Computed values

r2SCAN gives ZrSi2C3 in Imm2 a calculated band gap of 0.60 eV.